DFT results

Q: What does HSE06 give for Al on Ga's site with added H near the interface of amorphous HfO2 on amorphous InGaZnO4 (6.4 Å into the amorphous InGaZnO4 from interface 1) (remark: one site in one model; not checked against measurements)?
A: The passivation reaction energy (negative if exothermic) exchanging atoms with H2 molecules (Fermi level at mid-gap of amorphous InGaZnO4) is -1.82 eV.

Q: What does HISS give for a Si dangling bond (backed by two N and one O) with added H near the interface of SiO2 on Si3N4 (depth in a-Si₃N₄ = 0.7 Å, relative to interface 2) (remark: one site in one model; a lower structure may be missing; not checked against measurements)?
A: The passivation reaction energy (negative if exothermic) exchanging atoms with H2 molecules (Fermi level at mid-gap of amorphous Si3N4) is -1.85 eV.

Q: What does HISS give for an O vacancy with added H near the interface of SiO2 on the polar faces of GaN (SiO₂/GaN interface #1 (Ga-polar, (0001)), 0.7 Å on the amorphous SiO₂ side) (remark: one site in one model; not checked against measurements)?
A: The passivation reaction energy (negative if exothermic) exchanging atoms with H2 molecules (Fermi level at mid-gap of GaN) is -1.08 eV.

Task: estimate the HISS result for Ga-site Al with added H close to the a-SiO₂/a-InGaZnO₄ interface (depth in a-InGaZnO₄ = 2.6 Å, relative to interface 1) (remark: one site in one model; not checked against measurements).
Answer: passivation reaction energy (negative if exothermic) exchanging atoms with H2 molecules (Fermi level at mid-gap of amorphous InGaZnO4) -2.13 eV

Q: What does HSE06 give for a Ge dangling bond (backed by two Ge and one Si) with added H near the interface of SiO2 on relaxed Si0.25Ge0.75(001) (0.5 Å into the Si0.25Ge0.75 from interface 2) (remark: one site in one model; a lower structure may be missing; this method missed its lab check)?
A: The passivation reaction energy (negative if exothermic) exchanging atoms with H2 molecules (Fermi level at mid-gap of Si0.25Ge0.75) is -0.60 eV.

Task: estimate the HISS result for C on Si's site with added H near the interface of SiO2 on the polar faces of 4H-SiC (3.2 Å into the 4H-SiC from interface 1, the Si face, (0001), of 4H-SiC against SiO2) (remark: one site in one model; the passivant doesn't stay bonded at the defect; not checked against measurements).
Answer: passivation reaction energy (negative if exothermic) exchanging atoms with H2 molecules (Fermi level at mid-gap of 4H-SiC) 0.08 eV

Task: estimate the HISS result for H-decorated O vacancy near the interface of amorphous Al₂O₃ on amorphous InGaZnO₄ (depth in a-InGaZnO₄ = 0.7 Å, relative to interface 2) (remark: one site in one model; a lower structure may be missing; the passivant doesn't stay bonded at the defect; an unsure charge correction; not checked against measurements).
Answer: passivation reaction energy (negative if exothermic) exchanging atoms with H2 molecules (Fermi level at mid-gap of amorphous InGaZnO4) -2.20 eV

Task: estimate the HSE06 result for a Ge dangling bond (backed by three Si) with added H near the interface of SiO2 on relaxed Si0.75Ge0.25(001) (0.6 Å from interface 2 on the Si₀.₇₅Ge₀.₂₅ side) (remark: one site in one model; a lower structure may be missing; this method missed its lab check).
Answer: passivation reaction energy (negative if exothermic) exchanging atoms with H2 molecules (Fermi level at mid-gap of Si0.75Ge0.25) -0.83 eV

Q: What does r2SCAN give for a Si dangling bond (backed by three O) with added H near the interface of SiO2 on Si(001) (model 2) (depth in a-SiO₂ = 2.6 Å, relative to interface 1) (remark: one site in one model; a lower structure may be missing; the same calculation in HSE06 missed its lab check)?
A: The passivation reaction energy (negative if exothermic) exchanging atoms with H2 molecules (Fermi level at mid-gap of Si) is -1.92 eV.

Q: What does HISS give for Ga-site W with added H close to the a-HfO₂/a-InGa₃Zn₂O₈ interface (depth in a-InGa₃Zn₂O₈ = 4.0 Å, relative to interface 1) (remark: one site in one model; includes a wider rearrangement of the stack; not checked against measurements)?
A: The passivation reaction energy (negative if exothermic) exchanging atoms with H2 molecules (Fermi level at mid-gap of amorphous InGa3Zn2O8) is -2.27 eV.

Q: What does HISS give for O-site N with added H close to the a-HfO₂/a-InGaZn₄O₇ interface (depth in a-InGaZn₄O₇ = 0.5 Å, relative to interface 1) (remark: one site in one model; its depth differs with its charge; the passivant doesn't stay bonded at the defect; a nearby site is lower; a lower state of another sort isn't counted; includes a wider rearrangement of the stack; not checked against measurements)?
A: The passivation reaction energy (negative if exothermic) exchanging atoms with H2 molecules (Fermi level at mid-gap of amorphous InGaZn4O7) is -2.77 eV.

Task: estimate the r2SCAN result for a Si dangling bond (backed by three Si, a model of the Pb1 centre) with added H near the interface of Si(001)/Si₄O₅N₂ system (1.1 Å from interface 2 on the Si side) (remark: one site in one model; a lower structure may be missing; the same calculation in HSE06 missed its lab check).
Answer: passivation reaction energy (negative if exothermic) exchanging atoms with H2 molecules (Fermi level at mid-gap of Si) -1.01 eV